Simulation summary

r²SCAN+rVV10 with HSE06 band edges run on BaSrTi2O6 (110) [I4mm] [perovskite (100)]/KZnF3 (100) [Pm-3m] finished: VBM of BaSrTi2O6 relative to KZnF3 = 2.13 eV, CBM of BaSrTi2O6 relative to KZnF3 = -0.938 eV
r²SCAN+rVV10 with HSE06 band edges run on GaN (10-10) [P63mc]/SnO2 (110) [P42/mnm] finished: VBM of GaN relative to SnO2 = 1.62 eV, CBM of GaN relative to SnO2 = 1.97 eV
r²SCAN+rVV10 with HSE06 band edges run on CsCuO (110) [Cmcm]/BaHCl (001) [P4/nmm], lattice match 2 finished: VBM of CsCuO relative to BaHCl = 3.61 eV, CBM of CsCuO relative to BaHCl = 1.37 eV
r²SCAN+rVV10 with HSE06 band edges run on R3m InSe(0001) on P-3m1 Mg3Sb2(0001), fit 2 finished: VBM of InSe relative to Mg3Sb2 = -1.62 eV, CBM of InSe relative to Mg3Sb2 = -1.01 eV
r²SCAN+rVV10 with HSE06 band edges run on InGaO3 (11-20) [P63/mmc]/AgCl (110) [Fm-3m] finished: VBM of InGaO3 relative to AgCl = -1.36 eV, CBM of InGaO3 relative to AgCl = -0.420 eV
r²SCAN+rVV10 with HSE06 band edges run on Si (110) [Fd-3m]/GeSe (001) [Pnma] finished: VBM of Si relative to GeSe = 0.0652 eV, CBM of Si relative to GeSe = -0.151 eV
r²SCAN+rVV10 with HSE06 band edges run on Fm-3m ScN(100) on Pm-3m CsHgF3(100) finished: VBM of ScN relative to CsHgF3 = 2.08 eV, CBM of ScN relative to CsHgF3 = 0.670 eV
r²SCAN+rVV10 with HSE06 band edges run on MgPSe3 (0001) [R-3]/Cs2TeBr6 (111) [Fm-3m] finished: VBM of MgPSe3 relative to Cs2TeBr6 = -0.422 eV, CBM of MgPSe3 relative to Cs2TeBr6 = 0.143 eV
r²SCAN+rVV10 with HSE06 band edges run on Zr3GeO8 (001) [I-42m]/Ca2Ta2O7 (100) [Fd-3m] finished: VBM of Zr3GeO8 relative to Ca2Ta2O7 = -3.16 eV, CBM of Zr3GeO8 relative to Ca2Ta2O7 = -1.15 eV
r²SCAN+rVV10 with HSE06 band edges run on Cmcm InI(111) on Fm-3m LiF(100) finished: VBM of InI relative to LiF = 4.64 eV, CBM of InI relative to LiF = -5.79 eV
r²SCAN+rVV10 with HSE06 band edges run on I4/mcm SrS2(100) on Fm-3m BaS(100), fit 2 finished: VBM of SrS2 relative to BaS = 0.962 eV, CBM of SrS2 relative to BaS = 0.273 eV
r²SCAN+rVV10 with HSE06 band edges run on Xe (111) [Fm-3m]/HfO2 (010) [Pbca] finished: VBM of Xe relative to HfO2 = 0.107 eV, CBM of Xe relative to HfO2 = 1.07 eV
r²SCAN+rVV10 with HSE06 band edges run on Ba2ZrO4 (001) [I4/mmm]/BeO (10-10) [P63mc] finished: VBM of Ba2ZrO4 relative to BeO = 0.563 eV, CBM of Ba2ZrO4 relative to BeO = -4.42 eV
r²SCAN+rVV10 with HSE06 band edges run on Ge (100) [Fd-3m]/BN (0001) [P63/mmc], lattice match 2 finished: VBM of Ge relative to BN = 2.37 eV, CBM of Ge relative to BN = -2.47 eV
r²SCAN+rVV10 with HSE06 band edges run on Fm-3m Rb2PtCl6(110) on Pa-3 MgTe2(110), fit 2 finished: VBM of Rb2PtCl6 relative to MgTe2 = -2.55 eV, CBM of Rb2PtCl6 relative to MgTe2 = -1.28 eV
r²SCAN+rVV10 with HSE06 band edges run on Pnnm RuP2(010) on R-3c GaF3(10-11) finished: VBM of RuP2 relative to GaF3 = 4.34 eV, CBM of RuP2 relative to GaF3 = -2.38 eV
r²SCAN+rVV10 with HSE06 band edges run on TeO2 (100) [P41212]/BaO (100) [Fm-3m] finished: VBM of TeO2 relative to BaO = -1.27 eV, CBM of TeO2 relative to BaO = -0.367 eV
r²SCAN+rVV10 with HSE06 band edges run on BaMgF4 (010) [Cmc21]/Bi2Al4O9 (100) [Pbam] finished: VBM of BaMgF4 relative to Bi2Al4O9 = -2.94 eV, CBM of BaMgF4 relative to Bi2Al4O9 = 2.67 eV
r²SCAN+rVV10 with HSE06 band edges run on MgGeO3 (010) [C2/c]/CuPN2 (110) [I-42d] finished: VBM of MgGeO3 relative to CuPN2 = -2.44 eV, CBM of MgGeO3 relative to CuPN2 = -1.14 eV
r²SCAN+rVV10 with HSE06 band edges run on R-3m NaLuS2(0001) on Pnma YF3(101) finished: VBM of NaLuS2 relative to YF3 = 6.18 eV, CBM of NaLuS2 relative to YF3 = -0.883 eV
r²SCAN+rVV10 with HSE06 band edges run on Fm-3m SrTe(100) on P21/c TaON(100) finished: VBM of SrTe relative to TaON = 2.47 eV, CBM of SrTe relative to TaON = 1.59 eV
r²SCAN+rVV10 with HSE06 band edges run on LaScO3 (100) [Pnma]/AlP (110) [F-43m] finished: VBM of LaScO3 relative to AlP = -2.20 eV, CBM of LaScO3 relative to AlP = 1.37 eV
r²SCAN+rVV10 with HSE06 band edges run on Fm-3m BaO(100) on Cmc21 SrBi2Ta2O9(100) finished: VBM of BaO relative to SrBi2Ta2O9 = 1.03 eV, CBM of BaO relative to SrBi2Ta2O9 = 0.520 eV
r²SCAN+rVV10 with HSE06 band edges run on BaTiSi3O9 (0001) [P-6c2]/Si (111) [Fd-3m] finished: VBM of BaTiSi3O9 relative to Si = -3.09 eV, CBM of BaTiSi3O9 relative to Si = 0.863 eV